DFT results

DFT (PBEsol) gives a 2D sheet of As$_2$Te$_3$ (arsenic telluride) a VBM depth below vacuum of 4.47 eV.
DFT (PBEsol) gives tetragonal F$_4$KMnNa (space group #107) an a of 4.166 angstrom, a lattice parameter c of 12.50 angstrom, a density ρ of 2.955 g/cm^3 and an average nearest-neighbour interatomic distance of 2.157 angstrom.